Calculated properties

## Ru₃Ni (Pmm2)
LDA results
calculated bandgap energy: 0.00 eV

## Zn2ScGa3O8 (R-3m)
HSE06 results
calculated bandgap energy: 4.41 eV

## Al5P2As2Sb (Imm2), at 6 GPa
M06-2X results
calculated bandgap energy: 3.56 eV

## SrAlGaB₂O₇ (R3), (0001) plane strained biaxially by +3%, remaining dimensions unchanged
r2SCAN results
calculated bandgap energy: 4.71 eV

## La₃SbBiAs (C2/c)
HISS+SOC results
calculated bandgap energy: 0.00 eV

## ordered Cd₀.₆Zn₀.₄S₀.₂Te₀.₈ (Imm2)
PBEsol results
calculated bandgap energy: 0.65 eV

## La₄N₂S₃ (C2/c)
DD-PBE0 results
calculated bandgap energy: 2.73 eV

## NbCr₂ (I4₁/amd)
HSE12s results
calculated bandgap energy: 0.00 eV